DFT results

r2SCAN predicts that an O atom (bonded to 1 In, 1 Ga and 2 Zn; 2.67 Å from the defect) at an O vacancy (charge +2; the missing O was bonded to 2 In, 1 Ga and 1 Zn; nearest metals Ga at 2.1 Å, In at 2.2 Å, In at 2.7 Å, Zn at 2.9 Å and Ga at 3.1 Å) in amorphous InGaZnO4 with a low mass density of 4.75 g cm⁻³ (remark: not checked against measurements; a learned potential made the glass; includes a lasting rearrangement of the glass; without the cell's charged background, about 0.2 eV higher per unit of positive charge; with the core hole its sign may differ) has an initial-state oxygen 1s core-electron binding energy minus its mean value in the film without defects of 0.82 eV and an initial-state O 1s core-level shift (CLS) from the same atom's binding energy in the pristine structure of 0.50 eV.